rhombohedral MgPbSSe (space group R3m, No. 160), -2.4% uniaxial strain along [0001] by PBEsol -> average strain perpendicular to the loading direction 0.830 %
tetragonal CeCoSi (space group P4/nmm, No. 129), -0.75% uniaxial strain along [001] by PBEsol -> average strain perpendicular to the loading direction 0.244 %
tetragonal Ba₂AgSbO₆ (space group I4/m, No. 87), -1.2% uniaxial strain along [001] by HSE06 -> average strain perpendicular to the loading direction 0.317 %
1T-titanium disulfide, -2% uniaxial strain along [0001] by r²SCAN+D3(BJ) -> average strain perpendicular to the loading direction 0.127 %
Hf2Pt2Co2ZnGa (space group P-4m2), +1.5% uniaxial strain along [110] by PBEsol -> average strain perpendicular to the loading direction -0.901 %
tetragonal MnCoFe₂ (space group P4/mmm, No. 123), -0.75% uniaxial strain along [001] by PBEsol -> average strain perpendicular to the loading direction 0.319 %
trigonal MgZnMo₂N₄ (space group P3̄m1, No. 164), -1.2% uniaxial strain along [0001] by r2SCAN -> average strain perpendicular to the loading direction 0.161 %
Sc4In2GaN7 (space group I4mm), +1.6% uniaxial strain along [001] by r2SCAN -> average strain perpendicular to the loading direction -0.431 %